| crystal | case | method | remark | net Hf loading per cycle at T = 100 °C [atoms/nm²] | net Si loading per cycle at T = 100 °C [atoms/nm²] | net Hf loading per cycle at T = 200 °C [atoms/nm²] | net Si loading per cycle at T = 200 °C [atoms/nm²] | net Hf loading per cycle at T = 300 °C [atoms/nm²] | net Si loading per cycle at T = 300 °C [atoms/nm²] |
|---|---|---|---|---|---|---|---|---|---|
| thermal ALD of HfSi on Si-terminated HfSi(210) (axes b < c < a) from HfCpCl3, then Si2Cl6, then H2 | doses: 10 Pa for 2 s then 100 Pa for 10 s then 100 Pa for 10 s, with 5 s purges | a mean-field microkinetic model on optB88-vdW//rev-vdW-DF2 (worse than guessing on published processes) | this model missed its lab check; the model has no sink for the precursor's carbon, so any that stays limits growth; some by-products' volatility is assumed; no growth of HfSi, with solid HfC favoured; that may be false, as this functional puts deposition too far uphill | 0.00 | 0.00 | 0.00 | 0.00 | 0.00 | 0.00 |